Computed values

According to ωB97M-V//ωB97X-D3(BJ), gaseous SbOCl (name: chlorooxoantimony) has a change in cation energy upon geometry optimization from the neutral structure of -0.36 eV and an energy change of the anion on relaxation from the neutral geometry of -0.21 eV. At the ωB97M-V//ωB97X-D3(BJ) level, gaseous GeH3(SMe) (name: (methanethiolato)germane) shows a change in cation energy upon geometry optimization from the neutral structure of -0.24 eV.